Compound & Case & Method & Remark & ΔE$_{ads}$ relative to the clean surface (positive = weaker adsorption) [eV] \\
\hline
AlH3(N(CH3)3) adsorbed on Ir(111) precovered with 11.6 Al per nm² & 1.03 nm² cell & optB88-vdW//rev-vdW-DF2 & the same calculation in rev-vdW-DF2 missed its lab check on clean surfaces; the surface itself rearranges; an adsorbed state may be short-lived; it may split as it lands; the search may have missed a lower arrangement of the layer & 2.86 \\
MoOI3 adsorbed on Mo(110) precovered with 8.0 O per nm² & 1.12 nm² cell & optB88-vdW//rev-vdW-DF2 & the same calculation in rev-vdW-DF2 missed its lab check on clean surfaces; the layer rearranges into a higher form than its reference, and a lower one may exist; an adsorbed state may be short-lived & 2.35 \\
Ru(Me-amd)(CO) adsorbed on Ru(0001) precovered with 9.8 O per nm² & 1.02 nm² cell, Me-amd: N,N'-dimethylacetamidinate & optB88-vdW//rev-vdW-DF2 & the same calculation in rev-vdW-DF2 missed its lab check on clean surfaces; it binds differently on the clean surface & 1.32 \\
atomic H adsorbed on Rh(111) precovered with 1.9 (Cp) per nm² & 1.57 nm² cell & optB88-vdW//rev-vdW-DF2 & the same calculation in rev-vdW-DF2 missed its lab check on clean surfaces; the clean surface's cell may differ in width & 0.03 \\
Ni(cyclo[CCHCHCHCH]) adsorbed on Al/Ni-terminated NiAl(110) precovered with 3.2 I per nm² & 0.94 nm² surface supercell & RPBE//rev-vdW-DF2 & the same calculation in rev-vdW-DF2 missed its lab check on clean surfaces; it binds differently on the clean surface & 0.30 \\